Calculations on TaN in P-62m (ε-phase structure, in tension along [0001], other stresses relaxed) with r²SCAN yield a transverse strain along [2-1-10] at 15% tensile strain of -2.9 % and a transverse strain along [2-1-10] at 17.5% tensile strain of -3.2 %.
Calculations on the reactant complex of the gas-phase protolysis Sc(acac)3 + HCl → Sc(acac)2Cl + Hacac (singlet; Hacac: acetylacetone (enol), acac: acetylacetonate) with ωB97X-D3(BJ) yield a S − S(separated reactants) at 298 K and 1 bar of -130.1 J/(mol K) and a Σq_Hirshfeld (atoms of reactant 1) of 0.07 e.
Calculations on an O atom (bonded to 4 In; 2.47 Å from the defect) at an O vacancy holding one H (charge -1; as H on metal; the missing O was bonded to 3 In and 1 Ga; nearest metals Ga at 1.6 Å, In at 1.8 Å, In at 2.3 Å, In at 2.7 Å and In at 3.4 Å) in amorphous oxide with a metal composition of In:Ga:Zn = 3:1:1 with LAK on r2SCAN geometries (remark: such values missed their lab check; a learned potential made the glass; metals trap two of the electrons, and in HSE06 such forms are almost never as stable as charge +1) yield a ¹⁷O quadrupole coupling C_Q (eQV_zz/h) of 2.57 MHz.
Calculations on Ta diffusion along the Σ3 (112)[1-10] symmetric tilt grain boundary in fcc Rh with RPBE (remark: the same calculation in r2SCAN missed its lab check) yield an Ea along [1-10], with any defect formation energy included of 2.44 eV, an Ea along [11-1], with any defect formation energy included of 2.57 eV, an activation energy in the easiest direction minus the bulk value of -1.01 eV and a segregation-corrected activation energy difference, Qgb + E_seg − Q_bulk (easiest direction) of -1.10 eV.
Calculations on Ge-Si bond breaking by OH⁻(aq) in SiGe modeled as a Ge(SiH3)(OH)2-SiH3 cluster (6 further explicit waters, etchant at 1 mol/L, associative path) with ωB97M-V/C-PCM//B3LYP-D4 (remark: this method missed its lab check) yield a product-complex free energy at 25 °C, referenced to the free reactants of -31.9 kJ mol⁻¹.
With HSE06, we obtain for a Pt atom occupying a Cd lattice site in ordered Mg0.75Cd0.25Te in P-43m (an ordered alloy) a PL band width W(300 K) for hole capture by the -1 state of 0.30 eV.
With HISS, we obtain for a C dangling bond (backed by three Si) near the interface of SiO2 on the polar faces of 4H-SiC (0.8 Å into the 4H-SiC from interface 2, the C face, (000-1), of 4H-SiC against SiO2, total charge 0, reaction: C-H + NH3 → C-NH2 + H2) (remark: one path at one site in one model; an end point may not be fully relaxed; not checked against measurements) a forward energy barrier of 5.23 eV, an energy of the transition state relative to the final state of 3.47 eV and an energy of reaction (final minus initial state) of 1.76 eV.
With PBEsol + Landauer transport, we obtain for W on the Si site at the Σ9 (221)[1-10] symmetric tilt GB in CaF₂-type CoSi2 (0.79 solute atoms per nm²) (remark: the same calculation in r2SCAN missed its lab check on pure metals' clean boundaries; may not be converged) an additional specific resistance due to the solute of 0.58 fΩ m², a resistance-area product of 2.47 fΩ m², a mean electron reflectance of 66.9 % and a Landauer conductance per unit area of 0.2708 ×10¹⁵ S/m².
With HSE06 ΔSCF on r2SCAN+rVV10 geometries, we obtain for a C atom (in C7H9Ru; bonded to H, 2 C and Ru; one of 4 alike) of the adsorbed product of the step O-H* + Ru(EtCp)(dmpd) → O-Ru(EtCp)* + Hdmpd (dmpd = 2,4-dimethylpentadienyl) on SiO2(101) (α-cristobalite, single SiOH: 4.9 nm⁻²) (coverage 0.61 per nm²) (remark: not checked against measurements; the product may have lower forms) a core-level C 1s binding-energy shift (relative to C bonded to H, 2 C and Ru in gaseous Ru(EtCp)(dmpd), C-C 1.43 Å, C-Ru 2.22 Å) of 0.58 eV.
With r2SCAN+rVV10, we obtain for a polar Pca2_1 Hf0.5Zr0.5O2(001) slab between the (110) faces of two platinum electrodes shorted together (8 cation planes thick, ordered alloy, fcc Pt strained to fit the film, abrupt single-domain model, polarization counted from cubic fluorite, polarized from bottom to top, with one O vacancy in the outermost layer at the bottom interface, one per 79 Å², neutral cell, planes counted from the interface that the polarization points away from) (remark: not checked against measurements; the electrode is strained by up to 5.7%; an electrode reconstructed) a defect-induced band-edge shift in cation plane 4 (referenced to EF) of -0.06 eV, a defect-induced band-edge shift in cation plane 5 (referenced to EF) of -0.05 eV and a defect-induced band-edge shift in cation plane 6 (referenced to EF) of -0.04 eV.
With RPBE on rescaled r2SCAN geometries, we obtain for a pair of boron and nitrogen interstitials in Ru in P63/mmc (96-site supercell, 3.53 Å apart, sharing 1 host neighbour, B beside 6 Ru, N beside 6 Ru) (remark: not checked against measurements; may not be converged with the cell's size) a binding energy (positive for attraction) of -0.060 eV.
With PBEsol on rescaled r2SCAN geometries, we obtain for the C_i-F_Mo defect pair (F off-center) in Mo in Im-3m (108-site supercell, 2.32 Å apart, sharing no host neighbours, C beside 5 Mo, F beside 3 Mo) (remark: not checked against measurements; may include binding to the vacancy beside F; the interaction reaches far, so further shells and periodic images may matter) a binding energy (positive for attraction) of 0.791 eV.